Simulation summary

[DFT (LDA)] Sc4NS [C2/m], C substituting for S, 1 in 6: electronic density of states near the Fermi level (within about 0.4 eV) = 0.703 states/eV per atom
[SevenNet-l3i5 (machine-learned potential)] KTlCl2 [R3m, no. 160]: lowest ω_opt(Γ) (< 0 if imaginary) = 39.95 cm^-1
[DFT-PBEsol] ScTi3 (001) surface [Cmcm, no. 63], 7.0 Å thin film: γ_surf = 1.88 J/m2
[GW (G0W0@HSE06)] Zn3Cd2HgTe6 [Cm, no. 8]: theoretical VBM–CBM gap = 1.70 eV